DFT results

SiO2/4H-SiC (polar faces), interstitial H (charge 0; spin moment 1 μB; 0.6 Å into the amorphous SiO2 from the interface at the Si face (0001) of 4H-SiC; nearest its centre are H at 0.0 Å, Si at 1.5 Å and C at 2.6 Å) in a stack
functional: PBEsol on HSE06 geometries
remark: atoms' shifts narrowly missed their lab check; one small model of the interface
initial-state Si 2p binding-energy shift caused by the defect (one atom 1.5 Å from the defect's centre): -0.43 eV
initial-state C 1s binding-energy shift caused by the defect (one atom 2.6 Å from the defect's centre): -0.07 eV
initial-state C 1s binding-energy shift caused by the defect (one atom 2.7 Å from the defect's centre, the lower in value of 2 sorts there): -0.27 eV
initial-state C 1s binding-energy shift caused by the defect (one atom 2.7 Å from the defect's centre, the higher in value of 2 sorts there): 0.68 eV
initial-state Si 2p binding-energy shift caused by the defect (one atom 2.7 Å from the defect's centre): 0.00 eV
initial-state O 1s binding-energy shift caused by the defect (one atom 2.7 Å from the defect's centre): -0.03 eV

SiO2 on Si(001) under 1.5% biaxial tension, Si dangling bond (backed by three Si, a model of the Pb1 centre) (charge 0; spin moment 1 μB; 1.1 Å into the Si from the interface; nearest its centre are Si at 0.0 Å, Si at 2.3 Å and Si at 2.3 Å) in a stack
functional: PBEsol on HSE06 geometries
remark: atoms' shifts narrowly missed their lab check; one small model of the interface
initial-state Si 2p binding-energy shift caused by the defect (one atom 3.6 Å from the defect's centre): 0.03 eV
initial-state O 1s binding-energy shift caused by the defect (one atom 3.6 Å from the defect's centre): 0.02 eV
initial-state Si 2p binding-energy shift caused by the defect (one atom 3.8 Å from the defect's centre): 0.00 eV
initial-state Si 2p binding-energy shift caused by the defect (mean over 2 atoms 3.9 Å from the defect's centre): 0.01 eV
initial-state Si 2p binding-energy shift caused by the defect (mean over 2 atoms 4.0 Å from the defect's centre): -0.01 eV
initial-state O 1s binding-energy shift caused by the defect (one atom 4.0 Å from the defect's centre): -0.01 eV

HfO2 on Si(001) with a nitrided SiO2 interfacial layer, Si dangling bond (backed by three Si) (charge 0; spin moment 1 μB; 0.5 Å into the Si from the Si/SiO2 interface at the channel's lower face; nearest its centre are Si at 0.0 Å, Si at 2.3 Å and Si at 2.3 Å) in a stack
functional: PBEsol on HSE06 geometries
remark: atoms' shifts narrowly missed their lab check; one small model of the interface
initial-state Si 2p binding-energy shift caused by the defect (one atom 0.0 Å from the defect's centre): 0.26 eV
initial-state Si 2p binding-energy shift caused by the defect (mean over 2 atoms 2.3 Å from the defect's centre): 0.04 eV
initial-state Si 2p binding-energy shift caused by the defect (one atom 2.4 Å from the defect's centre): 0.08 eV
initial-state Si 2p binding-energy shift caused by the defect (mean over 2 atoms 3.4 Å from the defect's centre): 0.03 eV
initial-state O 1s binding-energy shift caused by the defect (mean over 2 atoms 3.4 Å from the defect's centre): 0.00 eV
initial-state O 1s binding-energy shift caused by the defect (mean over 2 atoms 3.5 Å from the defect's centre): 0.03 eV